Calculated properties

DFT-LDA run on Ga3NAs2 (P3m1), Ge_As (site 1 of 2), 1/8 substitution finished: density of states within about 0.4 eV of the Fermi level = 0.136 states/eV per atom